{"formula": "BiAsTe3", "sg": "P21/m", "xc": "r²SCAN+SOC", "remark": "The undoped crystal's own electrons and holes change the coefficient by 10 μV/K or more up to 10¹⁸ per cm³ at 300 K, up to 10²⁰ at 600 K and up to 10²⁰ at 900 K, and the second set's often at heavier doping and lower temperature too. Those values, of which some even have their sign reversed, hang on the gap, and on giving electrons and holes the same relaxation time. r2SCAN usually makes a gap too narrow. HSE06 gives these bands a gap of 0.40 eV", "S_undoped(300 K) with DOS scattering [uV/K]": -236, "S_undoped(600 K) with DOS scattering [uV/K]": -204, "S_undoped(900 K) with DOS scattering [uV/K]": -167}
{"formula": "ZnNiCoF6", "sg": "P-31c", "case": "at 300 K", "xc": "r²SCAN+U", "κL,a [W/(m·K)]": 7.6, "κph ∥ b [W/(m·K)]": 7.6, "c-axis lattice thermal conductivity [W/(m·K)]": 7.1}
{"formula": "C4H10CaN2O10", "sg": "C2/c", "case": "free holes", "xc": "HSE06+SOC", "remark": "The holes are so heavy that they may hop rather than move in bands, which the calculation assumes", "maximum power factor per unit relaxation time (PF/τ) at 300 K [×10¹⁰ W/(m K² s)]": 2.5, "maximum power factor per unit relaxation time (PF/τ) at 600 K [×10¹⁰ W/(m K² s)]": 1.6, "maximum power factor per unit relaxation time (PF/τ) at 900 K [×10¹⁰ W/(m K² s)]": 1.3}
{"formula": "ScCl3", "sg": "R-3", "case": "conduction-band electrons", "xc": "HSE06+SOC", "thermopower S with 1e+18 carriers/cm³ at 600 K [uV/K]": -839, "thermopower S with 1e+19 carriers/cm³ at 600 K [uV/K]": -641, "thermopower S with 1e+20 carriers/cm³ at 600 K [uV/K]": -442, "thermopower S with 1e+21 carriers/cm³ at 600 K [uV/K]": -242}
{"formula": "Sr3HfRuO7", "sg": "I4mm", "xc": "r2SCAN", "Δa/a (%) per 1% ΔV/V": 0.32, "percentage change in lattice constant c for a volume change of 1%": 0.35}
{"formula": "Be2TeS", "sg": "I-42d", "case": "at 600 K", "xc": "r2SCAN", "median heat-carrier MFP [nm]": 120, "median speed of heat-carrying phonons [km s⁻¹]": 3.1, "median lifetime of the phonons responsible for heat conduction [ps]": 41}
{"formula": "La2AlN3", "sg": "C2/c", "case": "free holes", "xc": "HSE06+SOC", "thermopower S with 1e+18 carriers/cm³ at 900 K [uV/K]": 776, "thermopower S with 1e+19 carriers/cm³ at 900 K [uV/K]": 578, "thermopower S with 1e+20 carriers/cm³ at 900 K [uV/K]": 380, "thermopower S with 1e+21 carriers/cm³ at 900 K [uV/K]": 193}
{"formula": "Cr2TiO8", "sg": "C2/c", "xc": "r²SCAN+rVV10 and r²SCAN", "electron Fröhlich coupling constant": 5.40, "electron polaron binding energy [meV]": 378, "average ħω_LO [meV]": 65}